α-cristobalite SiO2(101) with 4.9 Si-H per nm², O atom (in C2H5O2; bonded to H and C; donating an H bond to O) of reacted acetic acid (turned into C2H5O2 (with H from the slab, on Si)), coverage 0.61 per nm² by r2SCAN on r2SCAN+rVV10 geometries (remark: other products may be lower) => Bader atomic charge q(O) in the electronic ground state -1.21 e, Bader charge on O in the core-hole state, including the charge of the hole -0.73 e, core-hole-induced increase in the adsorbate's Bader electron count (overestimates CT) 0.10
bare monoclinic HfO2(001), surface O atom (bonded to 2 Hf, and to Al of the adsorbate; 0.1 Å above the adsorbate-free surface's top heavy atom; O-Hf 1.98 to 2.39 Å, O-adsorbate Al 1.79 Å) beside reacted AlEt3 (split into C4H10Al (on Hf and O) and C2H5 (on Hf)), coverage 0.95 per nm² by r2SCAN on r2SCAN+rVV10 geometries (remark: the surface is metastable, as it has a lower form; other products may be lower) => Bader atomic charge q(O) in the electronic ground state -1.43 e, Bader charge on O in the core-hole state, including the charge of the hole -0.84 e